Simulation summary

GaN (wurtzite), Be content 16.7% and Ge content 16.7% of cation sites, σ = 0, monodomain, single SQS configuration, Ga32Be8Ge8N48 by r2SCAN+rVV10 (remark: not checked against measurements) -> e33 piezoelectric coefficient 0.61 C/m², e31 piezoelectric coefficient -0.32 C/m², e15 piezoelectric coefficient -0.22 C/m², e31,f -0.45 C/m²
wurtzite AlN (space group P63mc), B on Al's site next to Ca on Al's site, charge 0, Cs symmetry by RPBE at r2SCAN's lattice -> shortest B–N bond length at the defect 1.445 Å